DFT results

With r²SCAN+rVV10 shifted to the HSE06 gap, we obtain for Cs2NpSe2Br2 (I4/mmm) a theoretical blueshift of the absorption onset from the bandgap of 0.02 eV, an E_onset (direct absorption, α = 10/μm) of 2.85 eV, an optical absorption coefficient for vertical transitions at a wavelength of 589 nm of 2.8 per μm and a maximum theoretical PV efficiency for a 0.5-micrometer-thick absorber (direct absorption only) of 31.3 %. Calculations on monoclinic PaIn2Br4Cl2 (#12) with hybrid DFT (HSE06) yield a theoretical bandgap energy of 3.0 eV. With DFT (r2SCAN), we obtain for monoclinic Ru2Sb3Te (#6) an electronic density of states N(EF) with SO coupling of 0.20 per eV per atom. Calculations on monoclinic PuPbNa2Se4 (#10) with r²SCAN+rVV10 yield a theoretical smallest direct band-gap energy Eg,dir of 0.41 eV and a theoretical Eg (with SOC) of 0.32 eV.